First-principles data

At the SevenNet-l3i5 (machine-learned potential) level, V2N (P42/mnm) shows a minimum optical phonon frequency ω_min at the Γ point (imaginary modes negative) of -64.40 cm-1. At the PBEsol level, orthorhombic VNi (Pmma, No. 51) shows a minimum optical phonon frequency ω_min at the Γ point (imaginary modes negative) of 71.41 cm-1. At the rVV10 level, triclinic C10H18Br2N4S2Sn (P-1, No. 2) (at 0.5 GPa) shows a minimum optical phonon frequency ω_min at the Γ point (imaginary modes negative) of 38.66 cm-1. At the r2SCAN level, Np (P4/nmm) (+2.4% biaxial strain in the (001) plane) shows a minimum optical phonon frequency ω_min at the Γ point (imaginary modes negative) of 71.14 cm-1. At the SevenNet-l3i5 (machine-learned potential) level, tetragonal MgIr2CoC (P4/mmm, No. 123) shows a minimum optical phonon frequency ω_min at the Γ point (imaginary modes negative) of -216.7 cm-1. According to PET-OMat-S (machine-learned potential), rhombohedral FeMn2TiO6 (R3, No. 146) has a minimum optical phonon frequency ω_min at the Γ point (imaginary modes negative) of 150.6 cm-1. According to PET-MAD-S 1.6 (machine-learned potential), trigonal RbCaSbCl6 (P312, No. 149) has a minimum optical phonon frequency ω_min at the Γ point (imaginary modes negative) of 27.80 cm-1. At the PET-OMat-S (machine-learned potential) level, In2Al4N3P3 (P3m1) shows a minimum optical phonon frequency ω_min at the Γ point (imaginary modes negative) of 39.21 cm-1. According to PBEsol, cubic Ni2GeSe4 (Fd-3m, No. 227) has a minimum optical phonon frequency ω_min at the Γ point (imaginary modes negative) of 70.96 cm-1. At the HSE06 level, Nb3WMo4 (P4/mmm) shows a minimum optical phonon frequency ω_min at the Γ point (imaginary modes negative) of 59.86 cm-1. At the PET-MAD-S 1.6 (machine-learned potential) level, hexagonal TaRu2 (P6422, No. 181) shows a minimum optical phonon frequency ω_min at the Γ point (imaginary modes negative) of -37.75 cm-1. At the rVV10 level, C22H4F8O2 (P-1) (at 2 GPa) shows a minimum optical phonon frequency ω_min at the Γ point (imaginary modes negative) of 46.20 cm-1. At the optPBE-vdW level, cubic ZrRuFePb (F-43m, No. 216) shows a minimum optical phonon frequency ω_min at the Γ point (imaginary modes negative) of 155.6 cm-1. According to MACE-MPA-0 (machine-learned potential), orthorhombic DyIrAl2 (Cmcm, No. 63) (remark: not the ground state) has a minimum optical phonon frequency ω_min at the Γ point (imaginary modes negative) of 72.35 cm-1. At the MACE-MPA-0 (machine-learned potential) level, orthorhombic Y3Sc2GaN6 (Pmm2, No. 25) shows a minimum optical phonon frequency ω_min at the Γ point (imaginary modes negative) of -209.5 cm-1. At the SevenNet-l3i5 (machine-learned potential) level, tetragonal MoNb9 (P4/mmm, No. 123) shows a minimum optical phonon frequency ω_min at the Γ point (imaginary modes negative) of 23.86 cm-1. At the PBEsol level, orthorhombic YCuAlGa (Cmc21, No. 36) shows a minimum optical phonon frequency ω_min at the Γ point (imaginary modes negative) of 94.66 cm-1. At the PBEsol level, BaMg2Si2O7 (C2/c) (-2% uniaxial strain along [100]) shows a minimum optical phonon frequency ω_min at the Γ point (imaginary modes negative) of 60.34 cm-1, a mean electronic dielectric constant ε∞ of 2.959 and a long-wavelength index of refraction (isotropic average) of 1.720. At the PET-OMat-S (machine-learned potential) level, trigonal MnFe2Co4Pt2 (P3m1, No. 156) shows a minimum optical phonon frequency ω_min at the Γ point (imaginary modes negative) of 19.86 cm-1. At the vdW-DF3-opt1 level, MgMo5Te8 (F-43m) shows a minimum optical phonon frequency ω_min at the Γ point (imaginary modes negative) of 44.98 cm-1. At the r2SCAN level, Li2Nb2Se3S (P3m1) shows a minimum optical phonon frequency ω_min at the Γ point (imaginary modes negative) of 48.29 cm-1. According to HSE06, tetragonal TaAlGe (I4mm, No. 107) has a minimum optical phonon frequency ω_min at the Γ point (imaginary modes negative) of 159.2 cm-1. According to PET-MAD-S 1.6+D3(BJ) (machine-learned potential), C20H18 (C2) (at 4.5 GPa) has a minimum optical phonon frequency ω_min at the Γ point (imaginary modes negative) of 69.99 cm-1. According to MACE-MPA-0 (machine-learned potential), rhombohedral Sc2InGa2N5 (R3m, No. 160) has a minimum optical phonon frequency ω_min at the Γ point (imaginary modes negative) of -97.36 cm-1.